According to HSE, a Ge vacancy near the SiO2/relaxed Si0.25Ge0.75(001) interface (3.3 Å from interface 2 on the Si0.25Ge0.75 side, at a site with 3 Ge and 1 Si nearest neighbours) (remark: one site in one model; this method missed its lab check) has an isotropic part of the 73Ge hyperfine tensor at the atom with the largest spin, charge state +1 of -149.5 MHz.